First-principles data

zinc-blende BN, B-site Mn (Mn_B), total magnetic moment 2 μB for q = +2 and 1 μB for q = +1 by r2SCAN + one-dimensional multiphonon theory with HSE06 coupling (remark: other routes probably dominate; such values missed their lab check badly, and real capture can be far faster) → σp(T = 300 K) for direct multiphonon capture of a hole at a defect of charge +1 3.1e-22 cm²
rutile SnO2 (space group P42/mnm), Rh on Sn's site, net spin 2 μB at charge +1 and 1 μB at charge 0 by HISS + one-dimensional multiphonon theory with HSE06 coupling (remark: other routes probably dominate; depends on where the coupling is taken; such values missed their lab check badly, and real capture can be far faster) → σp(T = 300 K) for direct multiphonon capture of a hole at a defect of charge 0 1.3e-20 cm²
wurtzite AlN (space group P6_3mc), Ca–vacancy defect pair (Ca_Al–V_N), total magnetic moment 0 μB for q = 0 and 1 μB for q = -1 by HISS + one-dimensional multiphonon theory with HSE06 coupling (remark: from an extrapolated curve; such values missed their lab check badly, and real capture can be far faster) → electron capture cross-section σn at 300 K via direct multiphonon emission, defect charge q = 0 before capture 7.4e-17 cm²
diamond cubic Si (space group Fd-3m), In–O defect pair (In_Si–O_i), total magnetic moment 1 μB for q = 0 and 0 μB for q = -1 by HISS + one-dimensional multiphonon theory with HSE06 coupling (remark: the pair isn't bound at some charges; one vibration describes it poorly; from an extrapolated curve; near or past the s-wave limit, so it only shows fast capture; such values missed their lab check badly, and real capture can be far faster) → σp(T = 300 K) for direct multiphonon capture of a hole at a defect of charge -1 3.5e-14 cm²
alpha-Al2O3 (space group R-3c), F–vacancy defect pair (F_O–V_O), total magnetic moment 1 μB for q = +2 and 0 μB for q = +1 by r2SCAN + one-dimensional multiphonon theory with HSE06 coupling (remark: the pair isn't bound at some charges; other routes probably dominate; such values missed their lab check badly, and real capture can be far faster) → electron capture cross-section σn at 300 K via direct multiphonon emission, defect charge q = +2 before capture 7.4e-22 cm², σp(T = 300 K) for direct multiphonon capture of a hole at a defect of charge +1 2.2e-23 cm²
zinc-blende GaAs (space group F-43m), Zn on Ga's site next to a vacancy of Ga, net spin 2 μB at charge 0 and 1 μB at charge -1 by HISS + one-dimensional multiphonon theory with HSE06 coupling (remark: the same atoms are lower as another defect; it has rearranged away from the named sites; one vibration describes it poorly; from an extrapolated curve; near or past the s-wave limit, so it only shows fast capture; such values missed their lab check badly, and real capture can be far faster) → σp(T = 300 K) for direct multiphonon capture of a hole at a defect of charge -1 7.6e-14 cm²
tetragonal SrTiO3 (space group I4/mcm), Ti-site Cd (Cd_Ti), total magnetic moment 1 μB for q = -1 and 0 μB for q = -2 by HSE06 + one-dimensional multiphonon theory (remark: one charge is never the lowest (negative U); depends on the cell's size; may include a distortion of the host itself; from an extrapolated curve; other routes probably dominate; such values missed their lab check badly, and real capture can be far faster) → σp(T = 300 K) for direct multiphonon capture of a hole at a defect of charge -2 1.7e-17 cm², σp(T = 150 K) for direct multiphonon capture of a hole at a defect of charge -2 1.5e-18 cm², σp(T = 450 K) for direct multiphonon capture of a hole at a defect of charge -2 4.7e-17 cm², Cp (300 K, direct multiphonon capture, defect charge q = -2 before capture) 1.1e-10 cm³/s, activation energy of the hole capture cross section near 300 K for charge state -2 0.07 eV
4H-SiC (space group P63mc), Cl on C's site next to a vacancy of Si, on the hexagonal site of Si and the quasi-cubic site of C, net spin 1 μB at charge +2 and 2 μB at charge +1 by HISS + one-dimensional multiphonon theory with HSE06 coupling (remark: the spin is unsure; may be a broken-symmetry spin state; other routes probably dominate; such values missed their lab check badly, and real capture can be far faster) → σp(T = 300 K) for direct multiphonon capture of a hole at a defect of charge +1 2.9e-20 cm²
Si2N2O (space group Cmc21), Co on Si's site, net spin 5 μB at charge 0 and 4 μB at charge -1 by DD-r2SCAN + one-dimensional multiphonon theory with HSE06 coupling (remark: from an extrapolated curve; other routes probably dominate; such values missed their lab check badly, and real capture can be far faster) → σp(T = 300 K) for direct multiphonon capture of a hole at a defect of charge -1 3.8e-18 cm²
β-Ga2O3 (space group C2/m), Ga-site As (As_Ga), gallium site having 4 oxygen neighbours, mean distance 1.84 Å, excess of spin-up over spin-down worth 0 μB at charge +2 and 1 μB at charge +1 by HISS + one-dimensional multiphonon theory with HSE06 coupling (remark: one charge is never the lowest (negative U); from an extrapolated curve; other routes probably dominate; such values missed their lab check badly, and real capture can be far faster) → electron capture cross-section σn at 300 K via direct multiphonon emission, defect charge q = +2 before capture 2.3e-15 cm²
indium gallium zinc oxide (InGaZnO4) (space group P2/m), Sn–vacancy defect pair (Sn_Ga–V_Ga), cation-ordered cell, M = 1 μB at charge -1, M = 0 μB at charge -2 by HISS + one-dimensional multiphonon theory with HSE06 coupling (remark: one charge is never the lowest (negative U); from an extrapolated curve; near or past the s-wave limit, so it only shows fast capture; such values missed their lab check badly, and real capture can be far faster) → σp(T = 300 K) for direct multiphonon capture of a hole at a defect of charge -2 9.8e-15 cm²
magnesium oxide (MgO) (space group Fm-3m), Mg-site vanadium, total magnetic moment 2 μB for q = +1 and 3 μB for q = 0 by HISS + one-dimensional multiphonon theory with HSE06 coupling (remark: other routes probably dominate; such values missed their lab check badly, and real capture can be far faster) → electron capture cross-section σn at 300 K via direct multiphonon emission, defect charge q = +1 before capture 4.7e-23 cm²
wurtzite GaN (space group P6_3mc), P–vacancy defect pair (P_N–V_N), net spin moment: 0 μB for charge +1, 1 μB for charge 0, metastable defect configuration for charge +1 by HSE06 + one-dimensional multiphonon theory (remark: other routes probably dominate; such values missed their lab check badly, and real capture can be far faster) → electron capture cross-section σn at 300 K via direct multiphonon emission, defect charge q = +1 before capture 9.6e-15 cm², electron capture cross-section σn at 150 K via direct multiphonon emission, defect charge q = +1 before capture 2e-14 cm², electron capture cross-section σn at 450 K via direct multiphonon emission, defect charge q = +1 before capture 6.2e-15 cm², direct multiphonon rate coefficient for electron capture at T = 300 K into the defect with initial charge q = +1 2.5e-07 cm³/s, apparent activation energy for thermally activated electron capture, from σn(T) near 300 K, capture at charge +1 -0.03 eV
monoclinic HfO2 (space group P21/c), C on O's site next to Si on Hf's site, on the O site with 4 Hf neighbours at a mean 2.20 Å, net spin 0 μB at charge +2 and 1 μB at charge +1, in a metastable form at charge +2 by HSE06 + one-dimensional multiphonon theory (remark: it has rearranged away from the named sites; one charge is never the lowest (negative U); the host also self-traps holes; such values missed their lab check badly, and real capture can be far faster) → σp(T = 300 K) for direct multiphonon capture of a hole at a defect of charge +1 4.6e-21 cm², σp(T = 150 K) for direct multiphonon capture of a hole at a defect of charge +1 1.3e-22 cm², σp(T = 450 K) for direct multiphonon capture of a hole at a defect of charge +1 4.4e-20 cm², Cp (300 K, direct multiphonon capture, defect charge q = +1 before capture) 3e-14 cm³/s, activation energy of the hole capture cross section near 300 K for charge state +1 0.14 eV
β-Si3N4 (space group P6_3/m), Ta interstitial defect (Ta_i), total magnetic moment 2 μB for q = +1 and 1 μB for q = 0 by r2SCAN + one-dimensional multiphonon theory with HSE06 coupling (remark: other routes probably dominate; such values missed their lab check badly, and real capture can be far faster) → electron capture cross-section σn at 300 K via direct multiphonon emission, defect charge q = +1 before capture 3.7e-23 cm²
zinc-blende ZnS, Zn-site Co (Co_Zn), total magnetic moment 3 μB for q = 0 and 2 μB for q = -1 by r2SCAN + one-dimensional multiphonon theory with HSE06 coupling (remark: such values missed their lab check badly, and real capture can be far faster) → electron capture cross-section σn at 300 K via direct multiphonon emission, defect charge q = 0 before capture 1.8e-15 cm²
rutile (TiO2), Ti-site Tc (Tc_Ti), total magnetic moment 2 μB for q = +1 and 3 μB for q = 0 by r2SCAN + one-dimensional multiphonon theory with HSE06 coupling (remark: depends on the cell's size; other routes probably dominate; such values missed their lab check badly, and real capture can be far faster) → electron capture cross-section σn at 300 K via direct multiphonon emission, defect charge q = +1 before capture 4e-19 cm²
diamond (C), Sn–vacancy pair (Sn_C–V_C), total magnetic moment 1 μB for q = +1 and 2 μB for q = 0 by r2SCAN + one-dimensional multiphonon theory with HSE06 coupling (remark: from an extrapolated curve; other routes probably dominate; such values missed their lab check badly, and real capture can be far faster) → σp(T = 300 K) for direct multiphonon capture of a hole at a defect of charge 0 1.2e-17 cm²
quartz (SiO2) (space group P3_221), Al–Ge defect pair (Al_Si–Ge_Si), total magnetic moment 1 μB for q = 0 and 0 μB for q = -1 by DD-r2SCAN + one-dimensional multiphonon theory with HSE06 coupling (remark: from an extrapolated curve; depends on where the coupling is taken; such values missed their lab check badly, and real capture can be far faster) → σp(T = 300 K) for direct multiphonon capture of a hole at a defect of charge -1 1.3e-16 cm²
argutite (GeO2), Ge-site Ni (Ni_Ge), total magnetic moment 1 μB for q = -1 and 2 μB for q = -2 by r2SCAN + one-dimensional multiphonon theory with HSE06 coupling (remark: other routes probably dominate; such values missed their lab check badly, and real capture can be far faster) → σp(T = 300 K) for direct multiphonon capture of a hole at a defect of charge -2 7.6e-22 cm²
HfZrO4 (space group Pc), Al on Zr's site next to interstitial H, net spin 1 μB at charge -1 and 0 μB at charge -2, in a metastable form at charge -1 by r2SCAN + one-dimensional multiphonon theory with HSE06 coupling (remark: one charge is never the lowest (negative U); from an extrapolated curve; such values missed their lab check badly, and real capture can be far faster) → electron capture cross-section σn at 300 K via direct multiphonon emission, defect charge q = -1 before capture 1.5e-16 cm²
diamond-cubic Ge (space group Fd-3m), P on Ge's site next to P on Ge's site, net spin 0 μB at charge +2 and 1 μB at charge +1 by DD-r2SCAN + one-dimensional multiphonon theory with HSE06 coupling (remark: the pair isn't bound at some charges; other routes probably dominate; such values missed their lab check badly, and real capture can be far faster) → σp(T = 300 K) for direct multiphonon capture of a hole at a defect of charge +1 4.3e-23 cm²
wurtzite ZnO, O-site C (C_O), total magnetic moment 3 μB for q = +1 and 2 μB for q = 0 by r2SCAN + one-dimensional multiphonon theory with HSE06 coupling (remark: one charge is never the lowest (negative U); from an extrapolated curve; other routes probably dominate; depends on where the coupling is taken; such values missed their lab check badly, and real capture can be far faster) → electron capture cross-section σn at 300 K via direct multiphonon emission, defect charge q = +1 before capture 8.2e-17 cm²
zinc-blende GaP (space group F-43m), Sb on Ga's site, net spin 0 μB at charge +2 and 1 μB at charge +1 by HSE06 + one-dimensional multiphonon theory (remark: other routes probably dominate; such values missed their lab check badly, and real capture can be far faster) → σp(T = 300 K) for direct multiphonon capture of a hole at a defect of charge +1 3.7e-24 cm², σp(T = 450 K) for direct multiphonon capture of a hole at a defect of charge +1 2.1e-22 cm², Cp (300 K, direct multiphonon capture, defect charge q = +1 before capture) 5.2e-17 cm³/s, activation energy of the hole capture cross section near 300 K for charge state +1 0.26 eV